Simulation summary

With PBEsol, we obtain for mohite (Cu₂SnS₃) (under uniaxial strain of -0.5% in the [001] direction) a strain energy of 0.121 meV/atom and a longitudinal stress in uniaxial tension (+) or compression (−) of -0.398 GPa. With PBEsol, we obtain for MgBe₂Zn₂S₅ (space group R3m, No. 160) an elastic stiffness constant C13 of 46.51 GPa, an elastic stiffness constant C33 of 165.5 GPa, an elastic stiffness constant C44 of 23.28 GPa, a Poisson's ratio ν_H in the Hill approximation of 0.318, a polycrystalline longitudinal sound velocity of 6.250 km s⁻¹ and a transverse acoustic velocity v_T in polycrystalline form of 3.230 km s⁻¹. With LDA, we obtain for CeTeH (space group P6₃/mmc, No. 194) an electronic density of states near the Fermi level (within about 0.2 eV) of 2.648 states/eV per atom, a DOS spin polarization near E_F of 90.54 % and a largest atomic spin magnetic moment of 0.894 μB. Calculations on Ti3Mo2Pt (space group P4/mmm) (at 6 GPa) with HISS yield a calculated band gap of 0.00 eV.